Simulation summary

compound; case; functional; remark; transition-state energy (relative to the separated reactants) [eV]; activation barrier (from the adsorbed state) [eV]
amorphous SiO2 with 4.1 OH per nm²; "reaction [C2H3O2]* + AlMe2(OiPr) → Me* + [C2H3O2]AlMe(OiPr) (AlMe2(OiPr) = isopropoxodimethylaluminium) at a full inhibitor layer of acetic acid (bound by AcOH + OH* → C2H3O2* + H2O; 3.4 per nm²), less one molecule per cell,, 1.45 nm² cell"; ωB97M-V//r2SCAN+rVV10; "not checked against measurements; a higher saddle may lie on the way; an unconfirmed saddle; one patch of a glass that a learned potential made; the slab has a lower form"; 0.03; 1.46